First-principles data

compound & symmetry & case & theory & volume [Å³ per atom] \\
\hline
GaAlN2 & P3m1 & -1.5% biaxial strain in the (0001) plane & PET-OMat-S (machine-learned potential) & 10.9 \\